When Ti6Ga2N in I4/mmm, tetragonal is calculated with MACE-MPA-0 (machine-learned potential) (remark: doubtful; without LO-TO splitting), the highest-frequency Γ mode without LO–TO splitting is 372 cm⁻¹.
When ordered Sc0.5In0.25Ga0.25N in Amm2, orthorhombic is calculated with PBE0, the calculated VBM–CBM gap is 3.29 eV.
We ran PET-OMat-S (machine-learned potential) on NbCoSi in F-43m and found that its bulk modulus is 204 GPa.
When beta-Al2TiO5 in Cmcm (+2% uniaxial strain along [001]) is calculated with HSE06+BSE, the binding energy E_b of the lowest-energy direct exciton is 1.022 eV, the lowest dipole-allowed exciton energy is 4.051 eV and the refractive index at λ = 589 nm from the Bethe–Salpeter equation is 2.050. As measured, unstrained Al2TiO5 (Cmcm) has a refractive index of 2.025 (at 589 nm, least principal value).
We ran GGA-PBEsol on ordered Hf0.25Zr0.25Ti0.5NiGe in Pm, monoclinic and found that its bulk modulus is 157 GPa.
We ran LDA on La2Se2S in R-3m and found that its average volume per atom is 30.1 A^3/atom.
We ran LDA on rock salt indium(III) phosphide in Fm-3m, cubic (remark: doubtful) and found that its D(E) averaged from about 0.4 eV below to about 0.4 eV above E_F is 0.489 states/eV per atom.
We ran HSE on BaSrCa2As2O in I4mm, tetragonal and found that its average volume per atom is 25.8 A^3/atom.
We ran HSEsol on NiZnAs in F-43m and found that its average volume per atom is 14.3 A^3/atom.
When ScZr2Al in I4/mmm, tetragonal is calculated with GGA-PBEsol, the elastic Debye temperature θ_D is 359.7 K.
When wurtzite AlAs in P63mc is calculated with PET-OMAD-S (machine-learned potential), the E_f is -0.43 eV atom⁻¹. Experimentally, AlAs (F-43m) has a formation enthalpy of -27.8 kcal/mol (298 K).
When LaZr3Al8 in P3m1, trigonal is calculated with GGA-PBEsol (remark: doubtful), the ρ(300 K) is 49.8 μΩ cm.